DFT results

| compound | symmetry | method | result |
|---|---|---|---|
| tetragonal SrCu₂Sn₂ | No. 139 | r2SCAN | enthalpy of formation -0.27 eV atom⁻¹ |
| Pt4CuAl3 | Im-3m | r2SCAN | enthalpy of formation -0.83 eV atom⁻¹ |
| orthorhombic BaCuSi₂O₆ | No. 69 | r2SCAN | enthalpy of formation -2.56 eV atom⁻¹ |
| tetragonal V₄FeP | No. 97 | r2SCAN | mean atomic volume 12.6 Å3/atom |